copper aluminium disulphide [P63/mmc], +2.4% uniaxial strain along [11-20] / r²SCAN+D3(BJ)-ATM / energy relative to the unstrained cell: 3.495 meV/atom / uniaxial stress, positive in tension: 2.493 GPa
niobium tungsten boride (Nb2WB6) [R-3m] / RPA@r²SCAN / energy of formation: -0.5 eV/atom
GaBAsSb [I212121] / PBEsol / mean electron mass: 0.27 m_e
manganese zinc telluride (MnZn3Te4) [P-42m], +0.8% biaxial strain in the (110) plane / r²SCAN+rVV10 / largest spin moment on one atom: 4.519 μB